First-principles data

r2SCAN+rVV10 predicts that the reaction O-H* + O-TiCl3* → (O)2TiCl2* + HCl (later ligand exchange; following O-H* + TiCl4 → O-TiCl3* + HCl; the grafted Ti is bonded to two O and one OH of the surface) on hydroxylated HfO2(001) of the monoclinic phase, with 7.6 bridging OH groups per nm² (lateral cell size 1.06 nm²) has a highest occupied orbital energy E_HOMO of the unreacted slab (vacuum level at zero) of -7.74 eV, a slab LUMO energy relative to vacuum before the reaction step of -4.79 eV, an energy of the slab's highest occupied state with respect to vacuum after reaction and desorption of any gaseous byproduct of -6.93 eV and a vacuum-referenced LUMO level of the slab after the step and desorption of any gaseous product of -4.43 eV.
r2SCAN+rVV10 predicts that the reaction I* + H* → HI(g) (recombinative desorption) at two bonded surface atoms (Si-I and Ge-H) on otherwise H-passivated Si(110) surface (lateral cell size 1.25 nm²) (remark: its k-points omit Γ, so the gap may be too wide) has a highest occupied orbital energy E_HOMO of the unreacted slab (vacuum level at zero) of -5.45 eV, a slab LUMO energy relative to vacuum before the reaction step of -3.39 eV, an energy of the slab's highest occupied state with respect to vacuum after reaction and desorption of any gaseous byproduct of -5.25 eV and a vacuum-referenced LUMO level of the slab after the step and desorption of any gaseous product of -4.13 eV.
r2SCAN+rVV10 predicts that the etch step (*Si)2SiBr2 → the surface without it + SiBr2(g) (SiBr2 leaving; once the site has reacted with 1 HBr) on Si(111), with one H on each top Si atom (1.15 nm² cell) (remark: its k-points omit Γ, so the gap may be too wide) has a slab valence band maximum (VBM) including surface states, relative to vacuum, before reaction of -5.39 eV, a lowest unoccupied level of the slab relative to the vacuum level before reaction of -3.91 eV, a slab HOMO energy vs. vacuum after reaction, with any gas-phase product removed of -5.02 eV and an E_LUMO − E_vac of the slab (after the step, any gaseous product desorbed) of -4.26 eV.
r2SCAN+rVV10 predicts that the reaction OH* + EtOH → OEt* + H2O (surface group's replacement) on amorphous InGaZnO4 with 6.9 OH per nm² (1.16 nm² cell) (remark: one patch of a glass that a learned potential made) has a highest occupied orbital energy E_HOMO of the unreacted slab (vacuum level at zero) of -5.86 eV, a slab LUMO energy relative to vacuum before the reaction step of -3.99 eV and a Δμ_z per cell at the TS relative to the surface before reaction (z along the outward normal) of 0.41 e Å.